First-principles data

When Mo on Ga's site in wurtzite GaN (P63mc) (charge +2, spin 1/2, about Cs symmetry) is calculated with PBEsol on HSE06 geometries, the total spin population on the Ga atoms is 0.11 electrons, the total spin population on the Mo atoms is 0.69 electrons and the total spin population on the N atoms is 0.21 electrons.